Calculated properties

[r2SCAN+D3(BJ)-ATM] CClF3 [Cmc21]: V/N = 16.1 Å³ per atom
[rSCAN] Ti3Rh [Fm-3m] (remark: not the ground state): V/N = 15.7 Å³ per atom
[HSE06] Ti2Lu2O7 [C2/m], uniaxial strain ∥ [001]: +1.5%: V/N = 14.3 Å³ per atom
[WC] MoP2 [C2/m], (001) biaxial strain, ε = +3%: V/N = 15.1 Å³ per atom
[HSE06] SnCo2Rh [P4/mmm]: V/N = 14.4 Å³ per atom
[HSE06] MnGaGe [P4/nmm]: V/N = 17.4 Å³ per atom
[r²SCAN] Co5Nb [Cmmm]: V/N = 11.7 Å³ per atom
[MACE-MPA-0+D3(BJ) (machine-learned potential)] La6IrO12 [R-3], +1.6% uniaxial strain along [0001]: V/N = 16.0 Å³ per atom
[LDA] YPd2In [Fm-3m]: V/N = 18.2 Å³ per atom
[r2SCAN+D3(BJ)] Mg2HgZn2O5 [R3m], at 12 GPa: V/N = 11.6 Å³ per atom
[r2SCAN+SOC] MgCu5 [R32]: V/N = 12.4 Å³ per atom
[r2SCAN+SOC] TiHfSi [I4/mmm]: V/N = 17.0 Å³ per atom
[AM05] Ag2RbKO4 [Amm2]: V/N = 20.3 Å³ per atom
[EAM (force field)] W5Mo3 [P-4m2]: V/N = 16.6 Å³ per atom
[PET-MAD-S 1.6+D3(BJ) (machine-learned potential)] VNICl3 [P-1]: V/N = 25.5 Å³ per atom
[PBEsol] Y4Cu3Ir [Im-3m]: V/N = 19.8 Å³ per atom